Computed values

Ru1 Sc6 Te2(10-10) slab (P-62m); DFT (r2SCAN); workfunction: 3.06 eV
Ti3Sn2O10 (Cmm2); DFT (r2SCAN); average volume per atom: 11.1 Å³/atom
C1 N3 Ti4 (R-3m); r2SCAN+rVV10; average volume per atom: 9.6 Å³/atom
Ag2In2TeS3 (C2); strained cells' stresses (r2SCAN+rVV10); P-wave modulus (AMSET input): 73 GPa
Bi2 Se4 Sr1 (R-3m); rev-vdW-DF2; heat of formation: -0.86 eV atom⁻¹
Al3 Co5 (Cmmm); DFT (r2SCAN); theoretical density: 6.83 g/cm3; decomposition energy (negative if stable): 26 meV per atom; energy of cohesion: 4.68 eV atom⁻¹; electronic DOS g(E_F): 0.21 per eV per atom
Ni1 O6 Te1 Ti1 (P-31c); Meep, on r2SCAN+U with the gap of HSE06; WGP extinction ratio at 248 nm: 16.2 dB; TM transmittance of the wire-grid polarizer at 248 nm: 58 %
Bi2 S1 Se2 (R-3m); r2SCAN's bands fitted to HSE06's (with spin-orbit coupling); electronic band gap used (HSE06 hybrid functional, spin-orbit effects included): 0.25 eV